At the PBEsol level, the (110) surface of YZn4Ga2 [Cmmm] (11.6 Å film) shows a surface energy σ of 1.26 J/m^2.

At the PET-OMAD-S (machine-learned potential) level, the (101) surface plane of Al4Mo2Sc [I4/mmm] (8.2 Å film) shows a surface energy σ of 1.91 J/m^2.

At the HISS level, the (110) surface of Mn2FeSn [F-43m] (8.4 Å film) (remark: doubtful: it includes the strain energy of another functional's geometry) shows a surface energy σ of 0.04 J/m^2.

According to SCAN+rVV10, the (11-20) surface plane of Al2NbHf3 [P-3m1] (9.5 Å film) (remark: doubtful: it includes the strain energy of another functional's geometry) has a surface energy σ of 2.16 J/m^2.

At the r2SCAN+SOC level, the (10-10) surface plane of PdSc6Si2 [P-62m] (6.3 Å film) (remark: doubtful: it includes the strain energy of another functional's geometry) shows a surface energy σ of 1.26 J/m^2.

According to PBEsol, the (010) surface of Ti3MoSi4 [Cmc21] (9.9 Å film) has a surface energy σ of 2.59 J/m^2.

At the rev-vdW-DF2 level, the (11-20) surface of La2RhAs2 [P63/mmc] (8.5 Å film) (remark: doubtful: it includes the strain energy of another functional's geometry) shows a surface energy σ of 1.27 J/m^2.

At the r2SCAN level, the (010) surface plane of Ni5Pt6Si [Cmmm] (17.3 Å film) shows a surface energy σ of 2.25 J/m^2.

According to HISS, the (100) surface plane of Mo2V7 [C2/m] (4.5 Å film) (remark: doubtful: it includes the strain energy of another functional's geometry) has a surface energy σ of 3.14 J/m^2.

At the HSE06 level, the (100) surface plane of Rh2Sb [Pnma] (8.5 Å film) (remark: doubtful: it includes the strain energy of another functional's geometry) shows a surface energy σ of 1.38 J/m^2.

At the r2SCAN+SOC level, the (110) surface of ScZrZn2 [Fm-3m] (7.0 Å film) shows a surface energy σ of 1.58 J/m^2.

According to GAM, the (11-20) surface plane of ZnCd2MgS4 [R3m] (4.0 Å film) (remark: doubtful: it includes the strain energy of another functional's geometry) has a surface energy σ of 0.34 J/m^2.

According to SevenNet-0 (machine-learned potential), the (001) surface plane of CuBa2P2O8 [C2/m] (19.8 Å film) (remark: not the ground state) has a surface energy σ of 0.31 J/m^2.

At the PET-OMat-S+D3(BJ) (machine-learned potential) level, the (10-10) surface plane of hexagonal cadmium selenide (14.9 Å film) shows a surface energy σ of 0.41 J/m^2.

At the HSE12s level, the (100) surface of WMo [P4/nmm] (11.1 Å film) (remark: doubtful: it includes the strain energy of another functional's geometry) shows a surface energy σ of 3.60 J/m^2.

At the PET-MAD-S 1.6 (machine-learned potential) level, the (100) surface plane of In2CuAsSe2 [I-4m2] (4.2 Å film) shows a surface energy σ of 0.40 J/m^2.

At the HSE12s level, the (10-10) surface of ScPd6Sn2 [P-62m] (19.4 Å film) (remark: doubtful: it includes the strain energy of another functional's geometry) shows a surface energy σ of 1.23 J/m^2.

At the optB88-vdW level, the (100) surface plane of Al3PdSr [I4mm] (8.7 Å film) (remark: doubtful: it includes the strain energy of another functional's geometry) shows a surface energy σ of 1.08 J/m^2.

At the HSE06 level, the (11-20) surface plane of ScLuLa2O6 [P-6m2] (3.8 Å film) shows a surface energy σ of 0.92 J/m^2.

According to LDA, the (100) surface of RhNi [I41/amd] (5.4 Å film) (remark: doubtful: it includes the strain energy of another functional's geometry) has a surface energy σ of 2.94 J/m^2.

At the OFR2 level, the (110) surface plane of CsCl-type ZnSc (11.7 Å film) (remark: doubtful: it includes the strain energy of another functional's geometry) shows a surface energy σ of 1.43 J/m^2.

According to r2SCAN+D3(BJ)-ATM, the (110) surface plane of CuCaO2 [Cmmm] (18.9 Å film) has a surface energy σ of 1.51 J/m^2.

At the PET-MAD-S 1.6 (machine-learned potential) level, the (110) surface plane of Ir4Sc5Mg [P4/mmm] (8.9 Å film) shows a surface energy σ of 1.68 J/m^2.

At the HSE06 level, the (100) surface plane of Ni7Ge2Si [I4/mmm] (5.4 Å film) (remark: doubtful: it includes the strain energy of another functional's geometry) shows a surface energy σ of 1.66 J/m^2.